Calculated properties

Calculations on LaWSbO6 (Pna21) with r2SCAN meta-GGA yield a formation enthalpy of -2.50 eV/atom.